{"compound": "hexagonal NiCN2", "space_group": "P63/mmc", "method": "r²SCAN", "average Ni vibrational frequency ω_av [cm⁻¹]": 207, "average C vibrational frequency ω_av [cm⁻¹]": 862, "average N vibrational frequency ω_av [cm⁻¹]": 601}
{"compound": "hexagonal OsNa2O4", "space_group": "P-62m", "method": "HSE06 + SOC", "remark": "The electrons are so heavy that they may hop rather than move in bands, which the calculation assumes", "intrinsic σ/τ at 900 K [×10¹⁸ per Ω m s]": 0.00046}